First-principles data

At the HSE06 level, YScCu₂ [P4/mmm, No. 123] shows a calculated band gap of 0.0 eV.
According to LDA, the BaIrGa₂ (112̄0) surface [R3̄m, No. 166] (12.8 Å film) (remark: doubtful: it includes the strain energy of another functional's geometry) has a surface energy γ of 1.3 J/m2.